Calculated properties

Within RPBE//rev-vdW-DF2, Al(C2H5)F2* → Al(C2H5)F* + F* on the Al-terminated Al3Ta(110) surface (remark: the top lies below the separated reactants or products) is found to have a reaction barrier measured from the adsorbed reactant of 0.58 eV and an apparent activation barrier, referenced to the gas-phase reactant of -0.77 eV. An isolated 0.7 nm thick (110) slab of Ta (Im-3m) (3 atomic layers, with 6.5 N atoms/nm² adsorbed in an ordered layer on the top face, 300 K, current along [1-1-1]) was studied in PBEsol on rescaled r2SCAN geometries (remark: not checked against measurements), where its width-normalised ballistic conductance for a chemical potential shift of -0.2 eV equals 8.70 G₀/nm, its width-normalised ballistic conductance for a chemical potential shift of -0.1 eV equals 8.37 G₀/nm, its width-normalised ballistic conductance for a chemical potential shift of +0.1 eV equals 7.66 G₀/nm and its width-normalised ballistic conductance for a chemical potential shift of +0.2 eV equals 8.81 G₀/nm. Within r2SCAN meta-GGA, a Zn atom (bonded to 4 O; 3.91 Å from the defect) at interstitial H (charge -1; as H on metal; nearest metals In at 1.8 Å, In at 2.6 Å, In at 3.2 Å, In at 3.4 Å and Ga at 3.4 Å) in a-In–Ga–Zn–O with cation ratio In:Ga:Zn = 1:2:1 (remark: such values missed their lab check; a learned potential made the glass; usually not the lowest form at this charge) is found to have a C_Q(⁶⁷Zn) of -15.1 MHz and a quadrupolar asymmetry of 0.88. gaseous TiH2⁻ (quartet, anion of: titanium dihydride) was studied in ωB97X-D3(BJ) (remark: a ground state's spin is unsure), where its harmonic wave number ν̃ of vibration 1 of 3 in order of increasing energy equals 451 cm^-1, its harmonic wave number ν̃ of vibration 2 of 3 in order of increasing energy equals 1233 cm^-1 and its harmonic wave number ν̃ of vibration 3 of 3 in order of increasing energy equals 1320 cm^-1.